First-principles data

Crystal, Space group, Case, Functional, Volume [Å³/atom]
monoclinic Ru3Se5F2, "P21, no. 4", -, r2SCAN+rVV10, 17.4
orthorhombic Ni3AgAs3, "Pmmn, no. 59", -, r2SCAN+rVV10, 14.6
rhombohedral Sc2Co3Ni5, "R3m, no. 160", -, r²SCAN, 12.6
rhombohedral BiMnRhSe4, "R3m, no. 160", -, r2SCAN+rVV10, 22.3
trigonal GaSnTaS5, "P-3, no. 147", nonmagnetic calculation, r2SCAN+rVV10, 21.7
orthorhombic CrSbO4, "Pna21, no. 33", -, r2SCAN+U, 10.6
Sc3Sn4B, P-1, -, r²SCAN, 20.8
CaAl4As4S, P63mc, -, r²SCAN, 23.1